Simulation summary

La4Y3AlO12 (P-1), +1.2% biaxial strain in the (100) plane | r2SCAN | mean atomic volume 14.4 Å³/atom